r2SCAN predicts that IrSiO$_{4}$ (P2$_{1}$, monoclinic) has a formation energy of -1.91 eV/atom.
r²SCAN+U predicts that CrReO$_{4}$ (C2/m, monoclinic) has a theoretical band gap of 0.00 eV.
r2SCAN predicts that the (22-41) surface of Ni$_{12}$Ga$_{7}$GeAs$_{4}$ (P-6m2, hexagonal) (NSP calculation) has a surface energy of 1.30 J/m2.
r2SCAN predicts that Ti$_{5}$Ge (P-1, triclinic) has a density of 5.09 g/cm³, an energy above competing phases of 34 meV/atom, a cohesive energy of 4.85 eV/atom and a states at Fermi level of 0.72 per eV per atom.